Task: estimate the HSEsol result for the (100) surface of InGaP2 (space group Pmn21) (6.0 Å film).
Answer: theoretical VBM–CBM gap 1.75 eV
As measured, bulk InGaP2 (phase not stated) has a band gap of 1.8 eV.

Q: What does PBEsol give for the (110) surface of zinc-blende GaP (space group F-43m) (7.7 Å film)?
A: The electron affinity (EA) is 4.24 eV.
Experimentally, it has an electron affinity of 3.45 eV (single crystal, (110) face, cleaved surface, approximate preliminary value, photoemission).

Task: estimate the PBEsol result for Mg2SiGeP4 (space group I-4).
Answer: mean atomic volume 21.3 Å³/atom

Task: estimate the PBEsol result for a neutral O vacancy (site 1 of 2) in GeSiO4 (space group C2221) (24-atom cell).
Answer: theoretical largest gap near EF 4.113 eV and theoretical highest occupied to lowest unoccupied eigenvalue gap 4.113 eV

Q: What does RPBE give for the (010) surface of Ta2AsP (space group Imm2) (10.2 Å film) (remark: doubtful: it includes the strain energy of another functional's geometry)?
A: The surface formation energy is 2.31 J/m².

Q: What does r2SCAN+rVV10 give for orthorhombic TiZrHfGeO8 (space group P222, No. 16)?
A: The mean atomic volume is 10.3 Å³/atom.

Q: What does PBE+D3(BJ) give for a two-dimensional (2D) nanosheet of monoclinic HfTe3 (space group P21/m, No. 11) (thickness 1 layer)?
A: The WF is 4.64 eV.

Q: What does r2SCAN give for the (11-20) face of hexagonal GaSe (space group P63/mmc, No. 194) (slab thickness = 9.6 Å) (remark: doubtful)?
A: The density of electronic states g(E) within roughly 0.4 eV on either side of the Fermi level is 0.283 states/eV per atom.